Simulation summary

At the GFN1-xTB (tight binding) level, Ti3NbC4 (space group P-43m) (-1% uniaxial strain along [110]) shows a volume per atom of 12.0 Å³/atom. At the PET-OMat-S (machine-learned potential) level, LuInGa<sub>2</sub>O<sub>6</sub> (space group P-3m1, no. 164) (-1% biaxial strain parallel to (0001)) shows a volume per atom of 12.0 Å³/atom. According to PBEsol, FeCoPtNi (space group Pmmm, no. 47) (uniaxially strained by -1.5% along [010]) has a volume per atom of 12.0 Å³/atom. According to r2SCAN, Hg4SnGeSe8 (space group C2) (+3.6% uniaxial strain along [010]) has a volume per atom of 28.6 Å³/atom.